Calculated properties

HSE06 ΔSCF on r2SCAN geometries gives the metal atom (of those within 4 Å) whose 1s level changes most at an O vacancy (charge +2) in amorphous In-Ga-Zn oxide (In:Ga:Zn = 1:1:2) (remark: not checked against measurements; a learned potential made the glass; some sites include a lasting rearrangement of the glass) a 1σ spread of the Zn 2p core-level binding-energy shift over 22 sites where that atom is Zn of 0.29 eV.

HSE06 gives an N vacancy near the interface of SiO2 on GaN(1-100) (1.7 Å into the GaN from interface 1, at a site bonded to 4 Ga, Fermi level at the VBM of GaN, against N2 molecules) (remark: one site in one model; the defect moves or rebonds away from this site; its rebonding leaves an atom further out short of a bond; not checked against measurements) an E_form(q = +2) of -0.59 eV.

RPBE//rev-vdW-DF2 predicts that NH2NH adsorbed on Ir(211) precovered with 12.8 F per nm² (1.09 nm² cell) (remark: the same calculation in rev-vdW-DF2 missed its lab check on clean surfaces) has a formation energy ΔEf with respect to gaseous NH3 and H2 of 0.43 eV and a change in adsorption energy relative to the clean surface (positive = weaker binding) of -0.62 eV.

HSE06 on r2SCAN geometries gives an In atom (bonded to 6 O at 2.12 to 2.30 Å) in non-crystalline In–Ga–Zn oxide with [In]:[Ga]:[Zn] = 1:4:1 (quenched, defect-free, sample ID 8) (remark: such values missed their lab check, which had only other elements; a learned potential made the glass) a ¹¹⁵In quadrupolar coupling constant C_Q of -211 MHz.

harmonic transition-state theory on RPBE//rev-vdW-DF2 gives the reaction Si2H6* → 2 SiH3* on Ni-terminated δ-Ni2Si(100) (axes b < a < c) precovered with 5.7 Cl per nm² (lateral cell area: 1.05 nm²) (remark: the layer rearranges into a higher form than its reference, and a lower one may exist; it may split as it lands; a lower path, on which other bonds change too, may exist) a log10 k_fwd (s⁻¹) at 200 °C of -3.1, a log10 k_fwd (s⁻¹) at 300 °C of -0.4 and a log10 k_fwd (s⁻¹) at 400 °C of 1.4.

r2SCAN+rVV10//rev-vdW-DF2 gives the reaction Ni(CH3)Cl* + H* → NiCl* + CH4* on Al-terminated Ni2Al3(10-11) (remark: this method puts whole depositions too far uphill) a surface reaction energy ΔE, each adsorbate in its own cell of 0.25 eV.

r2SCAN+rVV10 gives the reaction La-O + NH3 → La-NH2 + H-O of one molecule with one La-O bond in amorphous La2O3 (at one 2.34 Å bond picked as typical, with the attacked La bonded to 7 O, and the leaving O to 4 La at angles of 96°, 102° and 102° to the bond, in the product) (remark: a learned potential made the glass; other bonds change too; the attacked bond doesn't fully break) a net Bader charge of the lanthanum atom under attack of 2.08 e, an AIM charge on the departing oxygen atom of -1.42 e, a net Bader charge on the reacting molecule's N of -1.38 e and a Bader effective charge of the H atom that undergoes transfer of 0.62 e.

RPBE gives a lone Ti adatom on 1.5% biaxially compressed Ag(111) (remark: the same calculation in r2SCAN+rVV10 missed its lab check on metal adatoms) an adsorption energy relative to the free atom (negative = bound) of -2.096 eV.

DD-PBE0 on HSE06 geometries predicts that In at the Hf position paired with Ta at the Hf position in baddeleyite-type hafnia (charge +1, spin 1/2, about C1 symmetry, nucleus: Ta with 7 O at 1.93 to 2.25 Å, part of the defect, 3.71 Å from the atom with the most spin) has an atomic spin population (Voronoi partitioning) of -0.001 electrons.

rev-vdW-DF2 predicts that the reaction Si2H6* → SiH3SiH2* + H* on Si-terminated IrSi(011) (axes b < a < c) precovered with 8.9 Cl per nm² (lateral cell area: 1.57 nm²) has a breaking Si-H bond distance at the TS of 1.63 Å, an absolute value of the transition-state imaginary frequency, frozen slab of 72 cm-1, a q_Bader(ads) at the TS of 0.16 e and a zero-point energy correction to the forward activation energy of 0.01 eV.

LDA on r2SCAN+rVV10 geometries predicts that an MFM capacitor at 0 V (ferroelectric: Pca21 Hf0.5Zr0.5O2 (111), both electrodes: Pt (111)) (6 cation planes thick, ordered alloy, fcc Pt strained to fit the film, abrupt single-domain model, polarization counted from cubic fluorite, with 1/2 O removed for each outermost cation at its top interface, polarized away from the top interface) (remark: not checked against measurements; an electrode reconstructed in the reference capacitor; includes any change in the interface's reconstruction) has an uncorrected reaction energy for oxygen loss from the stoichiometric interface, referred to O2 at 0 K of 2.71 eV per O removed.

r²SCAN gives H_O-doped MgZnO2 (Pmc21) at 6.25% site fraction, 2.6×10²¹ H/cm³ (ordered alloy, periodic array of neutral dopants, site beside 2 Mg and 2 Zn, at the undoped r2SCAN lattice, site symmetry m) (remark: the same calculation in HSE06 missed its lab check; another form is close in energy, and other methods may prefer it) a relative shift in the optical (conductivity) effective mass caused by the spin–orbit interaction (undoped host, rigid-band model, matched electron concentration) of 0.0 %.

RPBE//r2SCAN+rVV10 predicts that β-Si3N4(0001) with 6.0 OH and 6.0 NH per nm², after adsorbing 0.7 HCl per nm² (1.50 nm² cell) (remark: the starting surface has a lower form) has an E_vac(modified) − E_vac(unmodified), each relative to the potential deep in the slab of 0.44 eV.

PBEsol predicts that a boron adatom on copper (110) (remark: the same calculation in r2SCAN+rVV10 missed its lab check on barriers; the adatom is metastable, as it's lower once it enters or rearranges the surface) has an Ed (hopping, easiest direction) of 0.225 eV and a ΔE_hop, second easiest direction of 1.583 eV.

r2SCAN+rVV10 predicts that the etch step Br2(g) → Br (on a further Si) + Br (on a further Si), with the surface's Si-Si parted (the first reaction of Br2 near the Si-Si back bond of (*Si)SiF3; once the site has reacted with 2 F2) on (100) silicon with a 2×1 dimer reconstruction and every dimer atom singly F-terminated (1.18 nm² slab model) (remark: its k-points omit Γ, so the gap may be too wide) has a computed initial thin-slab band gap including surface states of 1.63 eV, a computed electronic band gap of the thin slab in the transition structure, with surface states included of 1.25 eV and a computed thin-slab energy gap with the products still on the surface, taking surface states into account of 1.67 eV.

r²SCAN predicts that a free-standing wire, 0.93 nm across and running along [100], of tetragonal ditungsten nitride (W2N) [I4_1/amd, #141] (24 atoms per unit cell, composition W16N8) (remark: this method missed its lab check on elements' work functions) has a WF of 3.70 eV.

HSE06 ΔSCF on r2SCAN+rVV10 geometries gives a surface Zn atom (bonded to 2 F and O, and to S of the adsorbate; 0.2 Å below the adsorbate-free surface's top heavy atom) beside intact adsorbed EtSH on wurtzite ZnO(10-10) face after fluorination to 11.9 F atoms per nm² (adsorption density 0.75 nm⁻²) (remark: its lab check passed, but had no case like this; the surface is metastable, as it has a lower form; its calibration, in a metal, may not carry over; a bond of the surface opens) a Zn 2p3/2 BE (vs. E_vac of the adsorbate-free surface, one-point calibration to experiment) of 1028.99 eV.

rev-vdW-DF2 predicts that adsorbed RuCl2(CO)3 on the aluminum-terminated (100) surface of RuAl already bearing 5.6 CH3 per square nanometer (lateral cell area: 1.07 nm²) (remark: the layer rearranges into a higher form than its reference, and a lower one may exist) has a q_Bader(ads) of -1.79 e, a work-function difference between the surface with and without the adsorbate of 0.24 eV and a largest harmonic frequency of the adsorbed species of 2051 cm-1.

r2SCAN+rVV10//rev-vdW-DF2 gives the reaction SiH2Br2* → SiH2Br* + Br* on Si/Ti-terminated C54-TiSi2(131) (axes a < b < c) (remark: the same calculation in rev-vdW-DF2 missed its lab check; it probably has a faster way to split) a transition-state energy relative to the gas-phase reactant of -1.90 eV.

PBEsol on r2SCAN geometries predicts that an extra Rh atom in borosilicate glass with four B to 15 Si (charge state +1, EF at midgap, averaged over the lowest-energy site of each cell) (remark: not checked against measurements; the glass is a bond-switching model) has a solution energy referenced to bulk Rh of 4.99 eV and a solution energy relative to a free Rh atom of -1.69 eV.

r²SCAN predicts that substitutional Ru on Al sites at the Al3Sc(111)/O-terminated α-quartz SiO2(0001) coincidence interface (energetically preferred site, 0.87 nm² of interface per solute atom, 3:4 surface cells matched at 30°, mismatch strain of 1.7% and 1.7% taken up by SiO2) (remark: an idealized interface, with no sites tried inside the SiO2; the partner has distorted; a lower structure may exist) has a shortest Ru-Al distance from the solute of 2.34 Å and a Voronoi polyhedral volume of the Ru solute atom of 15.3 Å^3.

r²SCAN predicts that an O atom (bonded to 2 In and 1 Ga at 1.81 to 2.20 Å) in amorphous In-Ga-Zn oxide (In:Ga:Zn = 5:1:3) (defect-free, quenched sample 5) (remark: such values missed their lab check; a learned potential made the glass) has an electric quadrupole coupling constant C_Q of the O-17 nucleus of 5.27 MHz and a quadrupole asymmetry parameter η of 0.47.

binary-encounter-Bethe (BEB) theory on G0W0 levels//ωB97X-D3(BJ) predicts that gaseous GeF4(NCMe) (name: (acetonitrile)tetrafluorogermanium) (remark: not checked against measurements) has a total electron-impact ionization cross section Q_ion(200 eV) of 11.6 Å², a total electron-impact ionization cross section Q_ion(500 eV) of 7.40 Å² and a total electron-impact ionization cross section Q_ion(1000 eV) of 4.65 Å².

HSE06 on r2SCAN+rVV10 geometries predicts that 2H-WSe2 (P63/mmc) with Cl on 6.25% of the Se sites (2.0×10²¹ cm⁻³) (bulk layered crystal, periodic array of neutral dopants, at the undoped r2SCAN+rVV10 lattice, no spin-orbit coupling) (remark: this method missed its lab check; the mass is rough, as the band is strongly mixed; the sampled k-points may miss some valleys) has an electron Drude effective mass of 0.650 m_0 and an intraband plasma frequency of 2.07 eV.

r²SCAN predicts that an O atom (bonded to 2 Ga and 1 Zn; 2.75 Å from the defect) at interstitial H (charge +1; as a hydroxyl; nearest metals Zn at 2.3 Å, Ga at 2.6 Å, Ga at 2.6 Å, Zn at 2.6 Å and Zn at 2.7 Å) in non-crystalline Ga-Zn oxide of metal composition Ga:Zn = 1:1 (remark: not checked against measurements; a learned potential made the glass; without the cell's charged background, about 0.2 eV higher per unit of positive charge; with the core hole its sign may differ) has an initial-state O 1s core-level binding energy shift relative to the O average in the defect-free film of -0.35 eV and an initial-state O 1s core-level binding energy shift relative to the same atom in the defect-free structure of 0.17 eV.

r²SCAN gives an O atom (bonded to 2 In and 1 Ga; 3.09 Å from the defect) at an O vacancy holding two H (charge +2; as one H on metal and a hydroxyl; the missing O was bonded to 2 In and 1 Ga; nearest metals In at 2.0 Å, In at 2.1 Å, Ga at 2.8 Å, Ga at 3.0 Å and Ga at 3.4 Å) in amorphous In-Ga-Zn oxide (In:Ga:Zn = 3:2:1) (remark: not checked against measurements; a learned potential made the glass; without the cell's charged background, about 0.2 eV higher per unit of positive charge; with the core hole its sign may differ) an initial-state O 1s core-level binding energy shift relative to the O average in the defect-free film of -0.08 eV and an initial-state O 1s core-level binding energy shift relative to the same atom in the defect-free structure of 0.07 eV.

harmonic transition-state theory on rev-vdW-DF2 predicts that the reaction Rh(EtCp)(cod)* → Rh(cyclo[C(CHCH3)CHCHCHCH])(cod)* + H* on Rh(111) precovered with 5.7 CO per nm² (1.57 nm² cell, cod: 1,5-cyclooctadiene) (remark: this method missed its lab check on clean surfaces' barriers; any barrier to entering the layer is left out; may be too fast, as any rise to the separated fragments isn't counted) has a log10 γ (reaction probability per gas-phase collision with the surface, no blocking by the layer, 300 °C) of 0.0.

HSE06 on r2SCAN geometries predicts that an O atom (bonded to 3 In and 1 Zn; 3.46 Å from the defect) at interstitial H (charge -1; as H on metal; nearest metals In at 1.9 Å, In at 2.0 Å, Zn at 2.7 Å, In at 3.2 Å and In at 3.4 Å) in non-crystalline In-Zn oxide of metal composition In:Zn = 5:1 (remark: such values missed their lab check; a learned potential made the glass; usually not the lowest form at this charge) has an electric quadrupole coupling constant C_Q of the O-17 nucleus of 3.14 MHz.

r²SCAN gives H_i near the SiO2/Al0.25Ga0.75N interface, both polar faces of Al0.25Ga0.75N (1.0 Å into the amorphous SiO2 from interface 1, the metal face, (0001), of Al0.25Ga0.75N against SiO2, bonded to 1 O at charge +1, bonded to 1 Ga at charge -1, Fermi level at the VBM of Al0.25Ga0.75N, against H2 molecules) (remark: one site in one model; not checked against measurements) an E_form(q = +1) of -2.24 eV and an E_form(q = -1) of 2.10 eV.

HSE06 gives C on Ga's site with added H near the interface of Si3N4 on the polar faces of GaN (interface 1 (Si3N4 on Ga-polar GaN(0001)), 3.7 Å into the GaN) (remark: one site in one model; not checked against measurements) a binding energy (positive if bound) relative to interstitial H 4.9 Å into the GaN, Fermi level at the CBM of GaN of 3.31 eV.

RPBE//r2SCAN+rVV10 gives the reaction SiCl2(g) + H* → SiHCl2* (insertion in a surface bond) at a surface Ge atom on hydrogen-covered germanium (111) surface (lateral cell area of 1.25 nm²) (remark: not checked against measurements) an Ea from the adsorbed state of 0.61 eV, a transition-state energy relative to the separated reactants of 0.63 eV and a reverse barrier height Eb,rev of 1.88 eV.

PBEsol on r2SCAN geometries predicts that Cd in solid solution in cubic Mo3Al [Pm-3n, #223] (chemical potentials bounded by the elemental phases or spontaneous vacancy formation, competing compounds not considered) (remark: the same calculation in r2SCAN missed its lab check; this route is in doubt) has an equilibrium activation energy Q for diffusion via Mo vacancies in the Mo-rich limit, measured from its lowest-energy site of 7.08 eV and an Al-rich equilibrium activation enthalpy of diffusion via V_Mo, with its most stable site as the zero of energy of 5.49 eV.